formula	space group	case	theory	remark	CBM depth below vacuum [eV]
ilmenite-type ZnSnO3	R-3	(10-11) surface, 8.7 Å film	r2SCAN+D3(BJ)-ATM	-	5.2
I6 Li2 Pd1	-	nanosheet	r2SCAN	-	5.5
W2S3Se	Pc	sheet, 2 layers	HSE03	doubtful	3.4
Cu1 K1 Te1	P63/mmc	(11-20) surface, 4.4 Å slab	HSE06	-	1.8
O4 Sr1 Te1	P2/c	(001) surface, 10.6 Å slab	PBEsol+D3(BJ)	-	4.0
Cd4HgS4Te	Imm2	(010) surface, 8.5 Å film	LDA	-	4.5
AuInTe2	Pccm	sheet, 2 layers	HSE06+D3	-	4.0
PtS2Cl2	C2/m	sheet, 2 layers	r2SCAN+D3(BJ)	-	6.2
Si2CSn	Fmm2	(100) surface, 16.5 Å film	HISS	-	3.8
Cs1 F3 Na2	Immm	(010) surface, 9.1 Å slab	HSE06	-	0.7
C1 N2 Pb1	Pnma	nanosheet, thickness of 2 layers	r2SCAN+rVV10	-	2.5
Rh1 Sr2	-	thin (111)-oriented layer, about 8 Å thick, with sodium in place of the outermost strontium	HSE06	-	2.6
InBP2	P3m1	(11-20) surface, 7.2 Å film	PBEsol+D3	-	4.1
Al1 As4 B1 Ga2	Cm	(010) surface, 5.7 Å slab	optPBE-vdW	-	5.2
In2 N3 Sc1	P3m1	(11-20) surface, 3.5 Å slab	TASK	-	1.9
H2 O6 P2 Zr1	P-3	nanosheet, 1L	r2SCAN	-	1.8
Na1 O1	Immm	(010) surface, 9.7 Å slab	HISS	-	1.6
Lu1 Na1 Po2	R-3m	(11-20) surface, 8.8 Å slab	HSE06	-	3.1
Al1 Au1 S2	R-3m	(10-10) surface, 10.2 Å slab	TASK	-	5.8
Cd4ZnSeTe4	Cm	(010) surface, 4.5 Å film	HSE06	-	3.1
Br1 Cs2 I3 Pb1	Immm	(001) surface, 9.5 Å slab	PBEsol	-	3.2
MgCd3Te4	Cm	(010) surface, 6.9 Å film	PBEsol	-	3.5
Br4 Cl2 Mn1 Tl2	I4/mmm	(101) surface, 11.4 Å slab	r2SCAN	-	6.0
Na1 P1 Rb2	P63/mmc	(10-10) surface, 4.6 Å slab	r2SCAN+SOC	-	1.4
CaCoF4	I41/a	(001) surface, 10.9 Å film	HSE06	-	2.2
Al3 In1 N2 P2	P3m1	(11-20) surface, 5.3 Å slab	HSEsol	-	4.0
K6O2Se	P-31m	(11-20) surface, 6.9 Å film	HISS+SOC	-	0.9
InGa2AlO6	C2/c	(001) surface, 5.2 Å film	r2SCAN+rVV10	-	4.9
SrCaNCl	R3m	(11-20) surface, 7.5 Å film	PBEsol	-	1.6
Br6 Ge1 Tl1 Y1	-	thin (11-20)-oriented layer, thickness ≈ 14 Å, indices referred to the ordered cell, I substituted for the outermost Br	r2SCAN	-	3.2
Pb4Se3Te	P4/mmm	(110) surface, 15.5 Å film	r2SCAN	-	3.8
clinopyroxene NaScGe2O6	-	(001) surface, 5.3 Å slab	LDA	-	3.9